We ran r2SCAN on a (211)-oriented surface of RbPtGa6 in No. 123 and found that its surface energy is 0.7 J/m².
When a (312)-oriented surface of B20 ruthenium monosilicide is calculated with r2SCAN (remark: may be polar), the surface energy is 2.5 J/m².
We ran r2SCAN on the (10-10) surface of WC-type MoN in P-6m2 and found that its surface energy is 1.7 J/m².
We ran r²SCAN+rVV10 on a (210)-oriented surface of orthorhombic zinc silicon nitride in No. 33 and found that its surface energy is 2.5 J/m².
We ran r²SCAN+rVV10 on a (010)-oriented surface of Y2In12Sn10PTe23 in No. 44 and found that its surface energy is 0.4 J/m².
We ran r²SCAN+rVV10 on a (102)-oriented surface of Ga4SnSb2Te in No. 121 and found that its surface energy is 0.7 J/m².
We ran r2SCAN on a (201)-oriented surface of Sr2Pt in No. 62 and found that its surface energy is 0.5 J/m².
When the (010) surface of Mn2CoGa in Imm2 is calculated with r2SCAN, the surface energy is 1.8 J/m².
When the (101) surface of CaPtSn2 in Immm is calculated with r2SCAN, the surface energy is 0.8 J/m².
We ran r2SCAN on a (103)-oriented surface of CaPdZnSi2 in No. 119 and found that its surface energy is 1.2 J/m².
When the (31-1) surface of LiRuO2 in C2/m is calculated with r2SCAN, the surface energy is 1.1 J/m².
When a (010)-oriented surface of CsGdZnSe3 in No. 63 (another termination) is calculated with r²SCAN+rVV10, the surface energy is 0.5 J/m².
We ran r²SCAN+rVV10 on a (011)-oriented surface of Rh2SnAs in No. 31 and found that its surface energy is 1.6 J/m².
When a (0001)-oriented surface of Ti4Ta2Sn3C4 in No. 187 is calculated with r2SCAN, the surface energy is 0.6 J/m².
We ran r²SCAN+rVV10 on a (103)-oriented surface of In4PbBi3 in No. 140 and found that its surface energy is 0.5 J/m².
We ran r2SCAN on a (11-22)-oriented surface of Ba23HgSb8(BO3)8 in No. 156 (remark: may be polar) and found that its surface energy is 0.6 J/m².